Calculated properties

DFT (r2SCAN) run on TlCaBr3 (space group Pnma) finished: formation energy = -1.8 eV/atom
DFT (r2SCAN) run on MgK₄Br₆ (space group R3̄c, #167) finished: formation energy = -1.9 eV/atom
DFT (r2SCAN) run on Pm2Ni (space group C2/m) finished: formation energy = -0.2 eV/atom
r²SCAN+rVV10 run on HgAl2Te4 (space group I-4) finished: formation energy = -0.5 eV/atom
DFT (r2SCAN) run on AlS (space group R3m, #160) finished: formation energy = -1.0 eV/atom
hybrid DFT (HSE06) run on Mn₂CaO₄ marokite finished: formation energy = -2.3 eV/atom
DFT (r2SCAN) run on Y₁₂Si₅S₂₈ (space group P1, #1) finished: formation energy = -1.8 eV/atom
DFT (r2SCAN) run on Ca₃SrO₄ (space group R3̄m, #166) finished: formation energy = -3.1 eV/atom
DFT (r2SCAN) run on Ir₂Zr₃Er (space group Fd3̄m, #227) finished: formation energy = -0.7 eV/atom
hybrid DFT (HSE06) run on Cd₂OSe (space group I4̄2d, #122) finished: formation energy = -0.8 eV/atom
r²SCAN+rVV10 run on NaCl-type CaTe finished: formation energy = -1.9 eV/atom; vs observed: formation enthalpy = -263.6 kJ/mol (B1, 298.15 K)
DFT (r2SCAN) run on Li₂GeS₃ (space group P6₁, #169) finished: formation energy = -1.0 eV/atom
DFT (r2SCAN) run on MnPt5As (space group P4/mmm) finished: formation energy = -0.4 eV/atom
r²SCAN+rVV10 run on CuLaTeSe (space group P2₁/c, #14) finished: formation energy = -1.4 eV/atom
r²SCAN+rVV10 run on In₇PtMg₁₆Cu₈Se₃₂ (space group P1, #1) finished: formation energy = -0.9 eV/atom
r²SCAN+rVV10 run on InSbSe₃ (space group Cmc2₁, #36) finished: formation energy = -0.5 eV/atom
r²SCAN+D4 run on Sb₄SiTe₇ (space group P3̄m1, #164) finished: formation energy = -0.1 eV/atom
DFT (r2SCAN) run on ZnMoN2 (space group P63mc) finished: formation energy = -0.4 eV/atom
r²SCANh run on scheelite WSrO₄ finished: formation energy = -2.9 eV/atom; vs observed: formation enthalpy = -393 kcal/mol (298 K)
DFT (r2SCAN) run on Gd3LuMo6O24 (space group P1) finished: formation energy = -2.7 eV/atom
DFT (r2SCAN) run on GaZnCuSe₃ (space group C222, #21) finished: formation energy = -0.7 eV/atom
r²SCAN+rVV10 run on YSbSe₃ (space group R3m, #160) finished: formation energy = -1.2 eV/atom
DFT (r2SCAN) run on ZrO2 (space group P42/nmc) finished: formation energy = -3.7 eV/atom; vs observed: ZrO2 (phase not stated): formation enthalpy = -1100 kJ/mol (293 K)
DFT (r2SCAN) run on In₃Ca₇O₂ (space group Cmmm, #65) finished: formation energy = -1.4 eV/atom